| formula | symmetry | case | method | remark | result |
|---|---|---|---|---|---|
| pristine TiN(100) | - | C atom (in C6H5CoO; bonded to O and Co, and to Ti of the surface) of the adsorbed product of the step CoCp(CO)2 → Co(C5H5)(CO)* + CO*, θ = 0.86 nm⁻² | RPBE ΔSCF on r²SCAN+rVV10 geometries | its lab check passed, but had no case like this; the product may have lower forms | BE(C 1s) relative to the Fermi edge with single-line experimental calibration 285.33 eV |
| formation of SiCl3 and HBr from SiHCl3 and a free Br atom via gas-phase abstraction | - | - | ωB97X-D3(BJ) | - | r(Si–H) of the reacting bond in the first reactant 1.47 Å; Mayer bond order of the reacting Si-H bond in the first reactant 0.94; Hirshfeld atomic charge on silicon in reactant 1 0.35 e |
| reaction CH3OH* → CH3* + OH* on Ir(111) precovered with 1.9 (Cp) per nm² | - | supercell area of 1.61 nm² | harmonic transition-state theory on RPBE//rev-vdW-DF2 | the layer has a lower arrangement that the search missed | log10 of the forward rate constant in s⁻¹ at 200 °C -10.7; log10 of the forward rate constant in s⁻¹ at 300 °C -6.7; log10 of the forward rate constant in s⁻¹ at 400 °C -3.9; log10(k_rev/s⁻¹) at 300 °C, per site at unit coverages -3.7; common logarithm of the reaction probability per surface collision from the gas phase at 300 °C, layer blocking not included -22.2 |
| ordered Hf0.5Zr0.5O2 | #4 | Ar interstitial, ordered alloy | r²SCAN with HSE06 band edges | the carriers may be the host's own; a lower state may be missing; the guest may have taken a host atom's site; a further charge may be stable | most positive stable charge state 2 e |
| aqueous [Ga(C2H8N2)3]³⁺ | - | octahedral, singlet, ligand bound by 6 amine N; ligand, in any protonation state: ethylenediamine | B3LYP-D4/C-PCM with no outer waters | - | N-H bond distance (most positive H) 1.024 Å; vibrational zero-point energy 919.0 kJ mol⁻¹; coordination number of Ga 6 |
| Si | - | S–Sb complex (S_Si–Sb_Si), charge 0, spin 1/2, about C3v symmetry, nucleus: Si with 4 Si at 2.36 to 2.37 Å, 5.87 Å from the atom with the most spin, mean of 6 alike | PBEsol on HSE06 geometries | the cell is far too small for this state | Voronoi atomic spin population ρ 0.007 electrons |
| α-quartz SiO2(10-10) with 7.6 vicinal silanols per nm² | - | ordered monolayer of the silanetriol C10H7F17O3Si (O-H* + R-Si(OH)3 → O-Si(OH)2R* + H2O, R = 1H,1H,2H,2H-perfluorodecyl) | BEEF-vdW on rev-vdW-DF2 geometries | this kind of calculation missed its lab check; the silanes aren't cross-linked | packing density with the lower energy per molecule (2.55 vs. 3.82) 2.55 molecules/nm² |
| beta-Ga2O3 | C2/m | S on O's site next to S on O's site, charge +1, spin 1/2, on the O site with 3 Ga at a mean 1.91 Å and the O site with 3 Ga at a mean 1.91 Å, about Ci symmetry, nucleus: Ga with 4 O at 1.83 to 1.86 Å, 4.77 Å from the atom with the most spin, mean of 2 alike | DD-PBE0 on HSE06 geometries | this charge is never the stable one | Voronoi atomic spin population ρ 0.002 electrons |
| amorphous In-Ga-Zn oxide (In:Ga:Zn = 1:3:2) | - | Ga atom (neighbours O at 1.78, 1.83, 1.84 and 1.96 Å; nearest metal Ga at 2.79 Å; 3.25 Å from the defect) at an O vacancy (charge +2; the missing O was bonded to 3 Ga; nearest metals Ga at 1.9 Å, Ga at 2.1 Å, Ga at 2.4 Å, Ga at 3.3 Å and Ga at 3.3 Å) | LAK on r²SCAN geometries | such values missed their lab check; a learned potential made the glass; includes a lasting rearrangement of the glass | nuclear quadrupole coupling constant C_Q of ⁷¹Ga 31.1 MHz; EFG asymmetry parameter η 0.53 |
| amorphous indium gallium zinc oxide with an atomic ratio of In:Ga:Zn = 3:1:1 | - | 14 Ga atoms, quenched, defect-free, sample ID 5 | r2SCAN | not checked against measurements; a learned potential made the glass | one-sigma scatter of initial-state 1s BE shifts among Ga atoms 0.23 eV; minimum minus mean Ga 1s binding energy in the initial-state approximation -0.29 eV; max. initial-state Ga 1s BE shift (vs. the mean of these Ga atoms) 0.58 eV |
| Nb3Al | Pm-3n | free-standing 1.09 nm thick (111) film, 15 atomic layers, both faces Al-terminated, 300 K, current along [10-1] | PBEsol on rescaled r²SCAN geometries | not checked against measurements | Sharvin conductance per unit width 3.25 G₀/nm; area-normalized ballistic conductance 0.233 ×10¹⁵ S/m²; per-area ballistic conductance ratio (G/A)/(G/A)_bulk 0.235; conductivity normalised by its bulk value at the same constant τ 0.110 |
| pre-reactive complex for the protonolysis reaction WO(CH3O)Cl3 + CH3OH → WO(CH3O)2Cl2 + HCl in the gas phase | - | spin-zero state | ωB97M-V//ωB97X-D3(BJ) | not checked against measurements | enthalpy change from the free reactants at 298 K -73.9 kJ mol⁻¹ |